| crystal | system | theory | remark | NQCC C_Q for ¹⁷O [MHz] | electric field gradient asymmetry parameter |
|---|---|---|---|---|---|
| amorphous ternary oxide containing gallium and zinc in a mole ratio of 1 to 1 | O atom (neighbours Ga at 1.85 Å (which has 4 O), Zn at 1.93 Å (4 O), Zn at 2.09 Å (3 O), Zn at 2.13 Å (3 O); 3.22 Å from the defect) at an O vacancy (charge 0; the missing O was bonded to 1 Ga and 3 Zn; nearest metals Zn at 1.5 Å, Zn at 1.6 Å, Zn at 1.9 Å, Ga at 1.9 Å and Zn at 3.7 Å) | DFT (r2SCAN) | such values missed their lab check; a learned potential made the glass | 1.99 | 0.80 |